Computed values

| formula | space group | system | method | CQ(¹⁴N) [MHz] | net spin within the atom's Voronoi cell [electrons] |
|---|---|---|---|---|---|
| Si₂N₂O | Cmc2₁ | v_Si center, charge -3, spin 1/2, about C1 symmetry, nucleus: N with 2 Si at 1.63 to 1.64 Å, 2.77 Å from the atom with the most spin | r²SCAN on HSE06 geometries | -1.28 | 0.203 |
| wurtzite AlN | - | v_Al center, charge -2, spin 1/2, about Cs symmetry, nucleus: N with 4 Al at 1.89 to 1.90 Å, 2.89 Å from the atom with the most spin, mean of 2 alike | r²SCAN on HSE06 geometries | -0.05 | 0.036 |